Formula & System & Functional & Remark & Initial-state oxygen 1s core-electron binding energy minus its mean value in the film without defects [eV] & Change in the atom's initial-state O 1s binding energy on introducing the defect [eV] \\
\hline
InGaZnO$_4$ with an amorphous structure & O atom (bonded to 2 In and 1 Zn; 3.53 Å from the defect) at an O vacancy (charge +2; the missing O was bonded to 1 In, 1 Ga and 1 Zn; nearest metals Ga at 2.1 Å, Zn at 2.1 Å, In at 2.5 Å, Ga at 3.0 Å and Zn at 3.4 Å) & DFT-r2SCAN & not checked against measurements; a learned potential made the glass; without the cell's charged background, about 0.2 eV higher per unit of positive charge; with the core hole its sign may differ & -0.31 & 0.34 \\
a-In-Ga-O (cation ratio In:Ga = 1:1) & O atom (bonded to 2 In and 1 Ga; 2.60 Å from the defect) at an O vacancy holding one H (charge +1; as H on metal; the missing O was bonded to 2 In and 2 Ga; nearest metals In at 2.2 Å, Ga at 2.4 Å, Ga at 2.4 Å, In at 2.8 Å and Ga at 3.4 Å) & DFT-r2SCAN & not checked against measurements; a learned potential made the glass; without the cell's charged background, about 0.2 eV higher per unit of positive charge; with the core hole its sign may differ & -0.29 & -0.14 \\
amorphous In-Ga oxide (In:Ga = 3:1) & O atom (bonded to 4 In; 3.21 Å from the defect) at interstitial H (charge +1; as a hydroxyl; nearest metals In at 2.8 Å, Ga at 2.9 Å, In at 2.9 Å, In at 3.1 Å and In at 3.1 Å) & DFT-r2SCAN & not checked against measurements; a learned potential made the glass; includes a lasting rearrangement of the glass; without the cell's charged background, about 0.2 eV higher per unit of positive charge; with the core hole its sign may differ & 0.94 & 0.34 \\
a-InGaZnO (In:Ga:Zn = 2:2:1) & O atom (bonded to 1 In and 2 Ga; 2.80 Å from the defect) at interstitial H (charge -1; as H on metal; nearest metals Zn at 1.8 Å, In at 1.8 Å, Ga at 2.5 Å, Ga at 3.1 Å and In at 3.2 Å) & DFT-r2SCAN & not checked against measurements; a learned potential made the glass; usually not the lowest form at this charge; without the cell's charged background, about 0.2 eV higher per unit of positive charge; with the core hole its sign may differ & -0.15 & -0.12 \\
In$_2$O$_3$ with an amorphous structure & O atom (bonded to 4 In; 3.33 Å from the defect) at an O vacancy (charge 0; the missing O was bonded to 4 In; nearest metals In at 1.6 Å, In at 2.1 Å, In at 2.1 Å and In at 2.7 Å) & DFT-r2SCAN & not checked against measurements; a learned potential made the glass; it may ionize in a larger cell; with the core hole its sign may differ & 0.35 & -0.10 \\
a-InGaZnO (In:Ga:Zn = 1:3:6) & O atom (neighbours Ga at 1.83 Å (which has 4 O), Zn at 1.85 Å (3 O), Zn at 1.94 Å (3 O); 2.5 Å from the defect) at an O vacancy holding one H (charge +1; as H on metal; the missing O was bonded to 2 Ga and 1 Zn; nearest metals Ga at 1.8 Å, Zn at 2.3 Å, Ga at 2.3 Å, Zn at 3.1 Å and Ga at 3.1 Å) & DFT-r2SCAN & not checked against measurements; a learned potential made the glass; without the cell's charged background, about 0.2 eV higher per unit of positive charge; with the core hole its sign may differ & 0.20 & 0.46 \\
a-In-Zn-O (cation ratio In:Zn = 1:2) & O atom (bonded to 1 In and 3 Zn; 2.97 Å from the defect) at an O vacancy (charge +2; the missing O was bonded to 1 In and 3 Zn; nearest metals In at 2.3 Å, Zn at 2.4 Å, Zn at 2.5 Å, Zn at 2.7 Å and Zn at 3.3 Å) & DFT-r2SCAN & not checked against measurements; a learned potential made the glass; without the cell's charged background, about 0.2 eV higher per unit of positive charge; with the core hole its sign may differ & 0.23 & 0.01 \\
amorphous In-Ga-Zn oxide (In:Ga:Zn = 2:1:2) & O atom (bonded to 4 In; 3.70 Å from the defect) at interstitial H (charge -1; as H on metal; nearest metals Zn at 1.6 Å, In at 2.0 Å, Zn at 2.8 Å, Zn at 3.5 Å and Zn at 3.6 Å) & DFT-r2SCAN & not checked against measurements; a learned potential made the glass; usually not the lowest form at this charge; without the cell's charged background, about 0.2 eV higher per unit of positive charge; with the core hole its sign may differ & -0.03 & -0.05 \\